Crystal & System & Functional & Remark & Greatest distance moved by a host atom under the combined influence of the cell's H atoms [angstrom] & Substrate distortion energy E$_{dist}$ per cell from all hydrogen atoms combined [eV] \\
\hline
surface-bound atomic hydrogen on ruthenium (0001) & H adlayer at 10.5 at./nm² (6 at./cell), energetically preferred site of the most weakly held atom, rest of the layer still on the surface & rev-vdW-DF2 & metastable, as a structure with another adatom moved lies lower & 0.05 & 0.07 \\